Simulation summary

We ran DFT (r2SCAN) on Y5Sc3As8 (R-3m) and found that its C44 is 68.25 GPa, its polycrystalline Poisson's ratio ν (Hill average) is 0.223, its longitudinal sound speed in the polycrystalline material is 5.519 km/s, its transverse sound velocity vt of the polycrystalline aggregate is 3.297 km/s and its Debye temperature (elastic) is 381.0 K.